At the r2SCAN+rVV10 level, Rb₄HgBi₂ in R3̄m shows a rms displacement along one axis at 298 K (Rb) of 0.210 Å, a rms displacement along one axis at 298 K (Hg) of 0.185 Å and a rms displacement along one axis at 298 K (Bi) of 0.188 Å.
At the r2SCAN meta-GGA level, iron diboride in Pnma (300 K) shows a cubic forces at classical thermal displacements percent of harmonic of 13, a four phonon percent of heat carrying phonons scattering of 2 and a tunnelling percent of conductivity of 0.00.
According to r2SCAN + spin-orbit coupling, BiSF in Pnma has a undoped carriers of each sign (900 K) of 8.5e+15 per cm³.
According to HSE06 hybrid DFT, electron transport in TbCuPb in P6₃mc has a Seebeck coefficient at 600 K (doping 1e+18 per cm³) of -20 μV/K, a Seebeck coefficient at 600 K (doping 1e+19 per cm³) of -20 μV/K, a Seebeck coefficient at 600 K (doping 1e+20 per cm³) of -21 μV/K and a Seebeck coefficient at 600 K (doping 1e+21 per cm³) of -23 μV/K.
According to r2SCAN+rVV10, BaSe3 in Pc (remark: without LO-TO splitting) has a highest zone-center phonon frequency of 258 cm⁻¹.
According to r2SCAN+rVV10, IrSe₂F in R3m has a highest phonon frequency of 605 cm-1, a highest longitudinal phonon frequency at gamma of 605 cm-1, a mean phonon frequency of 202 cm-1, a Debye temperature of the mean phonon frequency of 387 K, a widest phonon gap of 242 cm-1 and a zero point energy of 37.5 meV/atom.
At the r2SCAN meta-GGA level, Ba2CdReO6 in Fm-3m shows an energy above hull of 0.0 meV/atom, a cohesive energy of 5.31 eV/atom, a density of 7.66 g/cm³ and a formation energy with spin-orbit coupling of -2.332 eV/atom.
At the r2SCAN meta-GGA level, K2Sn2Si2O7 in P-3m1 shows a mean on site force constant (K) of 39 N/m, a mean on site force constant (Sn) of 230 N/m, a mean on site force constant (Si) of 717 N/m and a mean on site force constant (O) of 290 N/m.
According to r2SCAN meta-GGA, Ge(SeO₃)₂ in P2₁/c (600 K) has a cubic forces at classical thermal displacements percent of harmonic of 19, a four phonon percent of heat carrying phonons scattering of 12 and a tunnelling percent of conductivity of 9.
At the r2SCAN+U level, ScInCrF₆ in C2 shows a formation energy of -3.14 eV per atom.
At the r2SCAN meta-GGA level, KSn4(PO4)3 in R3c shows a strongest infrared line of 988 cm-1, a strongest infrared line's intensity of 3854 km/mol, a total infrared intensity of 17085 km/mol and a highest polar longitudinal frequency of 1114 cm-1.
According to r2SCAN meta-GGA, AgHf₂(PO₄)₃ in R3̄c has a formation energy of -2.78 eV per atom.